Computed values

Q: What does r²SCAN ΔSCF on r²SCAN+rVV10 geometries give for a surface W atom (bonded to O and 10 W, and to C of the adsorbate; 1.1 Å below the adsorbate-free surface's top heavy atom; one of 2 alike) beside reacted Mo(CO)6 (split into C5MoO5 (on O) and CO (on W)) on W(110) surface with a 1/2 ML (2×1) oxygen overlayer in threefold sites (coverage 0.88 per nm²) (remark: its lab check passed, but had no case like this; other products may be lower)?
A: The BE(W 4f7/2) relative to the Fermi edge with single-line experimental calibration is 31.51 eV, the W 4f7/2 core-level shift with respect to the substrate line is 0.12 eV, the initial-state contribution to the W 4f7/2 core-level shift relative to the substrate peak is 0.18 eV and the relaxation contribution to the W 4f7/2 chemical shift with respect to the substrate peak is -0.06 eV.